- (111) Sc6Sn2N surface [Fm-3m, No. 225], 15.4 Å thick layer: HSE06 work function Φ 3.8 eV
- SnCl2 [C2/m, No. 12]: r2SCAN direction-averaged hole mass mh (harmonic mean) 1.585 m_0
- Fe5B2Si [I4/mcm, No. 140]: PBEsol (remark: doubtful: it relaxed to a cell whose proportions differ from the given one's by over 8%) density of states within about 0.4 eV of the Fermi energy 0.912 states/eV per atom, spin polarization ratio near the Fermi energy -40.14 %, largest on-site spin moment 1.867 μB
- orthorhombic PtSi, Zr substitutional on Pt, site fraction 1/16: PBEsol density of states within about 0.4 eV of the Fermi energy 0.294 states/eV per atom
- Ta2W [I4/mmm, No. 139]: WC density of states within about 0.2 eV of the Fermi energy 0.933 states/eV per atom, Fermi velocity averaged over the Fermi surface 5.301 10⁵ m/s
- PtSTe [Cm]: HSE06+D3(BJ) ΔEf -0.4 eV per atom
- Sc2InAlN4 [R3m], C substituting for N (next to 3 Al and 3 In), 1 in 16: TASK (remark: doubtful) net magnetic moment of the simulation cell (spin only) 0.949 μB
- (010) BeCuGaSe3 surface [Cm, No. 8], 7.7 Å thick layer: PET-OMAD-S+D3(BJ) (machine-learned potential) γ_surf 0.7 J/m²
- CoPdSi [P4/nmm, No. 129]: PBEsol+SOC density of states within about 0.2 eV of the Fermi energy 0.739 states/eV per atom
- (100) TaWO4 surface [Pmn21, No. 31], 5.5 Å thick layer: PBEsol EA 3.9 eV
- SbSe [C2/m, No. 12]: rev-vdW-DF2 ΔEf -0.1 eV per atom
- Ta3Si5C8 [Pm, No. 6], Sb substitutional on Si (site 4 of 5), site fraction 1/10: HSEsol density of states within about 0.4 eV of the Fermi energy 0.226 states/eV per atom
- (110) Y4CuIn surface [P21/m, No. 11], 8.3 Å thick layer: N12 (remark: doubtful: the cells may differ in a second way, such as a distortion that only some of them made, so their differences needn't come from the stated change) work function Φ 3.0 eV
- V2CoRu [P4/mmm, No. 123]: r2SCAN (remark: doubtful: the cells may be in different spin or electronic states, so their differences needn't come from the stated change) mixing energy relative to VRu and VCo in the Pm-3m structure -17.70 meV/atom
- ZrTi2Re8Al [P3m1]: OFR2 (remark: doubtful: it includes the strain energy of another functional's geometry) ΔEf -0.2 eV per atom
- (001) MoCo2 surface [Cmcm, No. 63], 6.1 Å thick layer: PBEsol density of states within about 0.2 eV of the Fermi energy 1.323 states/eV per atom, spin polarization ratio near the Fermi energy -16.53 %, largest on-site spin moment 0.924 μB
- PtPd3Ni4Si8 [Pm, No. 6], Co substitutional on Ni (10-fold site), site fraction 1/8: SevenNet-l3i5 (machine-learned potential) ΔE_sub 0.0 eV
- RbNa2TaSe4 [I-42m, No. 121], P substitutional on Se, site fraction 1/16: r2SCAN (remark: doubtful: it includes the strain energy of another functional's geometry) ΔE_sub 2.9 eV
- (001) MnPt3Cu surface [Cmcm, No. 63], 5.8 Å thick layer: HSE06 (remark: not the ground state) calculated band gap 0.0 eV
- Ti2VAu [P42/mmc], Zr substituting for Ti, 1 in 16: r2SCAN+rVV10 (remark: doubtful: it includes the strain energy of another functional's geometry) ΔE_sub 0.4 eV
- HfSn3S5Se3 [Pm], sheet, 1 layer: optB88-vdW valence band maximum below the vacuum level 6.3 eV
- D024 TiPd3, Gd substitutional on Ti (site 2 of 2), site fraction 1/12: PBEsol lattice parameter a 5.498 Å, c 8.954 Å, ⟨d⟩ from the doped site to its 12 NNs 2.825 Å, relative change in volume per atom 1.317 %
- BaCo2Ga9 [P6/mmm, No. 191], neutral vacant Ga site (10-fold site), periodic cell with 24 atoms: vdW-DF-cx density of states within about 0.4 eV of the Fermi energy 0.359 states/eV per atom
- Cr2Se2ClI [Pmm2, No. 25], S substitutional on I, site fraction 1/4: rVV10 net magnetic moment of the simulation cell (spin only) 23 μB, largest on-site spin moment 2.901 μB